First-principles data

Crystal & Case & Functional & Shortest adsorbate–surface Si–Pd distance [Å] & Shortest adsorbate–surface H–Pd distance [Å] \\
\hline
SiH3NMe2 adsorbate on the bare Pd(111) surface & coverage 0.95 per nm², reacted: split into SiC2H7N (on Pd) and 2 × H (on Pd), 2 Si-H bonds opened & r²SCAN+rVV10 & 2.26 & 1.65 \\